Calculated properties

We ran hybrid DFT (HSE06) on In2TeO6 (indium tellurate) (P4_2/mnm) and found that its computed min. direct gap is 2.45 eV and its computed E_g^SOC is 2.46 eV.
When Ga2Ge2O7 (C2/m) is calculated with hybrid DFT (HSE06), the computed min. direct gap is 4.61 eV, the mass density is 5.32 g/cm3 and the energy above the lowest-energy combination of other phases is 69 meV per atom.
In the lab, CaTiO3 (orthorhombic perovskite, Pnma) shows a smallest direct gap of 3.5 eV (Gamma-Gamma, approximate). We ran DFT (r2SCAN) on post-perovskite CaTiO3 (Cmcm) and found that its computed min. direct gap is 2.65 eV.
When ZnGaPS (P3m1) is calculated with DFT (r2SCAN), the computed min. direct gap is 1.63 eV.
We ran hybrid DFT (HSE06) on Sn2GeI6 (R-3) and found that its computed min. direct gap is 2.44 eV.
We ran hybrid DFT (HSE06) on Mn3Cu2S4 (Cc) and found that its computed min. direct gap is 2.29 eV.
When Y2Sn2O5S2 (I4/mmm) is calculated with hybrid DFT (HSE06), the computed min. direct gap is 1.99 eV.
When Al4AgK3O8 (P2_12_12_1) is calculated with hybrid DFT (HSE06), the computed min. direct gap is 4.37 eV.